First-principles data

[r2SCAN meta-GGA] CsSnSb (R3m): density = 4.909 g cm⁻³, mean NN distance = 3.256 angstrom, a = 4.474 angstrom, c-axis length = 21.86 angstrom, average of the 14 shortest interatomic distances from the Cs site = 4.216 angstrom
[DFT (PBEsol)] CdAl3N (Pm-3m): density = 4.809 g cm⁻³, mean NN distance = 2.248 angstrom, a = 4.152 angstrom, average of the 2 shortest interatomic distances from the Al site = 2.076 angstrom
[r2SCAN meta-GGA] Li2GeO3 (Cc): density = 3.537 g cm⁻³, mean NN distance = 1.799 angstrom, a = 5.369 angstrom, unit-cell edge length b = 9.439 angstrom, c-axis length = 5.222 angstrom, lattice angle β of the conventional cell = 107.4 degrees [experiment: Li2GeO3 (Cmc21): density 3.5 g/cm³ (single crystal, 293 K, ultrasonic velocity)]
[r2SCAN+rVV10] SnCdS2 (Pmmm): density = 5.595 g cm⁻³, mean NN distance = 2.796 angstrom, a = 3.951 angstrom, unit-cell edge length b = 3.965 angstrom, c-axis length = 5.593 angstrom, average of the 3 shortest interatomic distances from the Cd site = 2.797 angstrom
[r2SCAN meta-GGA] Li2Ba2BiAs (P-6m2): density = 5.218 g cm⁻³, mean NN distance = 3.026 angstrom, a = 4.814 angstrom, c-axis length = 9.077 angstrom, average of the 3 shortest interatomic distances from the Bi site = 2.779 angstrom
[r2SCAN meta-GGA] Cu3AuN (Pm-3m): density = 11.13 g cm⁻³, mean NN distance = 2.119 angstrom, a = 3.913 angstrom, average of the 2 shortest interatomic distances from the Cu site = 1.957 angstrom
[HSE06 hybrid DFT] Ag2GeTeO6 (R3): density = 6.538 g cm⁻³, mean NN distance = 2.003 angstrom, a = 5.117 angstrom, c-axis length = 17.20 angstrom, average of the 6 shortest interatomic distances from the Ge site = 1.905 angstrom
[r2SCAN meta-GGA] BaCaAuGa (R3m): density = 5.351 g cm⁻³, mean NN distance = 2.964 angstrom, a = 4.594 angstrom, c-axis length = 22.62 angstrom, average of the 3 shortest interatomic distances from the Au site = 2.652 angstrom
[r2SCAN+D3(BJ)] Ta2NbS6 (Cm): density = 6.144 g cm⁻³, mean NN distance = 2.465 angstrom, a = 5.756 angstrom, unit-cell edge length b = 9.970 angstrom, c-axis length = 6.391 angstrom, lattice angle β of the conventional cell = 107.5 degrees
[r2SCAN meta-GGA] In2Ga2AsP3 (P3m1): density = 4.724 g cm⁻³, mean NN distance = 2.446 angstrom, a = 4.035 angstrom, c-axis length = 13.39 angstrom, average of the 4 shortest interatomic distances from the Ga site = 2.432 angstrom
[HSE06 hybrid DFT] GeO2 (I-4m2): density = 3.289 g cm⁻³, mean NN distance = 1.738 angstrom, a = 9.081 angstrom, c-axis length = 5.124 angstrom, average distance between Ge and its 4 nearest neighbours = 1.740 angstrom [experiment: GeO2 (amorphous): density 3600 kg/m³, or 3.6 g/cm³]
[r2SCAN meta-GGA] Mo2Al (I4/mcm): density = 7.903 g cm⁻³, mean NN distance = 2.555 angstrom, a = 6.043 angstrom, c-axis length = 5.038 angstrom, average of the 5 shortest interatomic distances from the Mo site = 2.612 angstrom
[r2SCAN meta-GGA] SrGa2Te4 (I422): density = 5.219 g cm⁻³, mean NN distance = 2.767 angstrom, a = 8.350 angstrom, c-axis length = 6.731 angstrom, average distance between Ga and its 4 nearest neighbours = 2.642 angstrom
[r2SCAN meta-GGA] Ba4AuZn (P4/mmm): density = 5.246 g cm⁻³, mean NN distance = 3.459 angstrom, a = 4.098 angstrom, c-axis length = 15.30 angstrom, average of the 8 shortest interatomic distances from the Au site = 3.443 angstrom
[r2SCAN meta-GGA] RbTaSe2 (P-6m2): density = 7.410 g cm⁻³, mean NN distance = 2.808 angstrom, a = 3.623 angstrom, c-axis length = 8.364 angstrom, average of the 6 shortest interatomic distances from the Rb site = 3.318 angstrom
[HSE06 hybrid DFT] RbCdYCl6 (P312): density = 2.746 g cm⁻³, mean NN distance = 2.727 angstrom, a = 6.921 angstrom, c-axis length = 7.282 angstrom, average distance between Cl and its 2 nearest neighbours = 2.650 angstrom